{"formula": "Ni5 Ta1", "sg": "No. 65", "case": "Ti_{Ta} defect, on 1 of 6 sublattice sites", "xc": "GGA-PBEsol", "substitution energy [eV]": -0.4}